Calculations on a F–N defect pair (F(O)–N(i)) in monoclinic HfO2 (P21/c) (charge +1, spin 1/2, on the O site with 3 Hf at a mean 2.08 Å, about C1 symmetry, nucleus: O with 3 Hf at 2.04 to 2.14 Å, 2.5 Å from the atom with the most spin) with r2SCAN on HSE06 geometries (remark: this charge is never the stable one; in a test radical the isotropic part was over 25% off the all-electron value) yield a ¹⁷O Fermi contact term of -17.8 MHz and an A_dip(¹⁷O) (A∥ = A_iso + 2A_dip) of -10.0 MHz.

Calculations on an oxygen–silicon divacancy (V(O)–V(Si)) in low quartz (SiO2) (charge +1, spin 1/2, about C1 symmetry, nucleus: O with 1 O at 1.32 Å and 1 Si at 1.89 Å, 1.32 Å from the atom with the most spin) with PBEsol on HSE06 geometries (remark: this charge is never the stable one) yield a ¹⁷O Fermi contact term of -23.4 MHz, an A_dip(¹⁷O) (A∥ = A_iso + 2A_dip) of -67.6 MHz, an electric quadrupole interaction constant eQV_zz/h of O-17 of -14.3 MHz and a N↑ − N↓ in the atom's Voronoi cell of 0.392 electrons.

With hybrid DFT (HSE06), we obtain for a N–vacancy defect pair (N(O)–V(O)) in α-Al2O3 (R-3c) (charge +2, spin 1/2, about C1 symmetry, nucleus: O with 4 Al at 1.83 to 2.03 Å, 2.78 Å from the atom with the most spin) a ¹⁷O Fermi contact term of -9.34 MHz, an A_dip(¹⁷O) (A∥ = A_iso + 2A_dip) of -5.35 MHz, an electric quadrupole interaction constant eQV_zz/h of O-17 of 2.24 MHz, an asymmetry parameter η of 0.65, a N↑ − N↓ in the atom's Voronoi cell of 0.030 electrons and a local s-channel spin population (PAW-sphere projection) of 0.001 electrons.